N at an interstitial site neighboring O at an interstitial site in 4H-silicon carbide [P6₃mc] (4H polytype, charge +1, Cs symmetry, local vibrational mode: the 5th highest of 5 found about its light atoms, in a phonon gap) was studied in DFT-r2SCAN, where its share of the mode's kinetic energy (on the defect's O) equals 0.29, its share of the mode's kinetic energy (on a Si 1.63 Å from the defect's N) equals 0.23, its share of the mode's kinetic energy (on a C 1.45 Å from the defect's O) equals 0.05, its share of the mode's kinetic energy (on a Si 1.68 Å from the defect's O) equals 0.03, its share of the mode's kinetic energy (on a C 1.44 Å from the defect's N) equals 0.02 and its angle of the motion from the c axis (for the defect's O) equals 75 degrees.
Within DFT-r2SCAN, C on Si's site next to interstitial O in α-quartz SiO2 [P3221] (charge 0, C1 symmetry, local vibrational mode: the 4th highest of 5, in a phonon gap) is found to have a share of the mode's kinetic energy (on an O 1.39 Å from the defect's C) of 0.03.